Simulation summary

BiSb3P4S4 [P1, triclinic] was studied in r2SCAN+D3(BJ), where its electron effective mass equals 0.33 m0. IrGaGe [F-43m] (on the lattice of CoGaGe) was studied in PBEsol+SOC, where its theoretical VBM–CBM gap equals 0.00 eV. Within r²SCAN, GaIn4As3Bi2 [R3m, rhombohedral] (in the unit cell of GaIn4As3Sb2) is found to have a ⟨dNN⟩ of 2.616 Å and an average nearest-neighbor distance at the 4-coordinate Bi site of 2.781 Å. Cs2LiAg3F6 [C2, monoclinic] (in the unit cell of Cs2Na3LiF6) was studied in LDA, where its theoretical VBM–CBM gap equals 1.20 eV.